## AuRu₂Mn₆ in No. 139
r²SCAN results
density: 9.36 g/cm³
cohesive energy: 4.11 eV/atom
states at Fermi level: 0.62 per eV per atom

## Li₅AsSe in No. 123
r²SCAN results
density: 2.81 g/cm³
energy above competing phases: 46 meV/atom
cohesive energy: 2.93 eV/atom

## Ni₃CoLiSi₃ in No. 146
PBE results
density: 6.13 g/cm³
energy above competing phases: -8 meV/atom
cohesive energy: 4.86 eV/atom
states at Fermi level: 0.24 per eV per atom

## G-phase Fe₁₆Nb₆Si₇
r²SCAN results
density: 7.43 g/cm³
energy above competing phases: 76 meV/atom
cohesive energy: 5.34 eV/atom
states at Fermi level: 0.60 per eV per atom

## ScMg2Cu in Cmcm
r²SCAN results
density: 3.33 g/cm³
cohesive energy: 2.94 eV/atom
states at Fermi level: 0.671 per eV per atom

## Cu₆Lu₄S₉ in No. 12
PBE results
density: 6.29 g/cm³
energy above competing phases: 21 meV/atom
cohesive energy: 4.58 eV/atom

## LiAgCoF6 in Pc
r²SCAN results
density: 4.45 g/cm³
cohesive energy: 3.71 eV/atom

## EuLi₂N₂ in No. 164
r²SCAN results
density: 5.46 g/cm³
energy above competing phases: 59 meV/atom
cohesive energy: 3.61 eV/atom
states at Fermi level: 0.23 per eV per atom

## Rb3SeBr in R-3m
r²SCAN results
density: 2.96 g/cm³
energy above competing phases: 48 meV/atom
cohesive energy: 2.72 eV/atom

## FeMnCs₂As₂ in No. 115
r2SCAN+rVV10 results
density: 5.35 g/cm³
cohesive energy: 3.14 eV/atom
states at Fermi level: 0.582 per eV per atom

## CdLaPO in No. 129
r²SCAN results
density: 6.21 g/cm³
energy above competing phases: 8 meV/atom
cohesive energy: 4.79 eV/atom

## Th₂La₂Ba₂O₉ in No. 12
r²SCAN results
density: 6.51 g/cm³
cohesive energy: 6.83 eV/atom

## FeCoOsSi in F-43m
r²SCAN results
density: 11.41 g/cm³
cohesive energy: 5.83 eV/atom
states at Fermi level: 0.189 per eV per atom

## Ca2MoO4 in C2/m
r²SCAN results
density: 3.90 g/cm³
energy above competing phases: 98 meV/atom
cohesive energy: 5.74 eV/atom

## Ti₂ScNaO₆ in No. 146
r²SCAN results
density: 3.88 g/cm³
energy above competing phases: -3 meV/atom
cohesive energy: 6.44 eV/atom

## RhAsP in No. 14
r²SCAN results
density: 7.09 g/cm³
energy above competing phases: -16 meV/atom
cohesive energy: 4.57 eV/atom

## CdSb₂O₆ in No. 193
r²SCAN results
density: 6.34 g/cm³
energy above competing phases: 30 meV/atom
cohesive energy: 4.09 eV/atom

## Ni₄USi in No. 65, no spin
r²SCAN results
density: 10.66 g/cm³
cohesive energy: 5.20 eV/atom
states at Fermi level: 0.999 per eV per atom

## Au₂MgGd in No. 123
PBE results
density: 11.05 g/cm³
cohesive energy: 3.48 eV/atom
states at Fermi level: 0.71 per eV per atom

## MnRb₂Br₆ in No. 225
r²SCAN results
density: 4.10 g/cm³
energy above competing phases: -33 meV/atom
cohesive energy: 2.80 eV/atom

## L21 AlCrFe₂
r²SCAN results
density: 6.57 g/cm³
energy above competing phases: 176 meV/atom
cohesive energy: 4.10 eV/atom
states at Fermi level: 0.60 per eV per atom

## MgLi₂F₄ in No. 74
r²SCAN results
density: 2.71 g/cm³
energy above competing phases: 22 meV/atom
cohesive energy: 4.63 eV/atom

## LaTl₃Br₆ in No. 26
PBE results
density: 5.65 g/cm³
energy above competing phases: 31 meV/atom
cohesive energy: 3.16 eV/atom

## MnP in No. 198, no spin
r²SCAN results
density: 6.43 g/cm³
cohesive energy: 3.62 eV/atom
observed: MnP (Pnma): density 5.706 g/cm³ (X-ray)

## V₂O₂F in No. 12
r2SCAN+rVV10 results
density: 4.86 g/cm³
cohesive energy: 6.01 eV/atom
states at Fermi level: 0.128 per eV per atom

## CsCl-type HgMg
r²SCAN results
density: 9.09 g/cm³
energy above competing phases: -39 meV/atom
cohesive energy: 1.31 eV/atom
states at Fermi level: 0.31 per eV per atom

## Tl₂LiO₂F₃ in No. 164
r²SCAN results
density: 5.72 g/cm³
energy above competing phases: 292 meV/atom
cohesive energy: 3.31 eV/atom

## MoNaO₂ in No. 166
r²SCAN results
density: 5.96 g/cm³
energy above competing phases: 138 meV/atom
cohesive energy: 4.92 eV/atom
states at Fermi level: 0.11 per eV per atom

## VTiMn₂O₆ in No. 7
r²SCAN results
density: 5.04 g/cm³
cohesive energy: 5.84 eV/atom

## KNaSr3Sn2 in R3m
r²SCAN results
density: 3.55 g/cm³
energy above competing phases: 37 meV/atom
cohesive energy: 2.50 eV/atom

## LaOBr in No. 129
r2SCAN+rVV10 results
density: 6.13 g/cm³
energy above competing phases: -184 meV/atom
cohesive energy: 6.19 eV/atom
observed: density 6.11 g/cm³ (PbFCl type, X-ray density from lattice constants, X-ray diffraction)

## V₄MgO₅ in No. 12
r²SCAN results
density: 5.27 g/cm³
cohesive energy: 5.82 eV/atom